We ran PBE on CoAuCuIn [No. 216] and found that its total magnetic moment per atom is 0.15 μB per atom.